With DFT-r2SCAN, we obtain for defect complex of an oxygen vacancy and an added hydrogen atom near the a-HfO<sub>2</sub>/a-SiO<sub>2</sub> heterointerface (model 2) (1.0 Å from interface 1 on the amorphous HfO<sub>2</sub> side) (remark: one site in one model; the passivant doesn't stay bonded at the defect; a nearby site is lower; a lower state of another sort isn't counted; its depth differs with its charge; the same calculation in HSE06 missed its lab check) a thermodynamic transition level ε(+3/+1) relative to the valence band maximum of amorphous HfO<sub>2</sub> of 1.96 eV.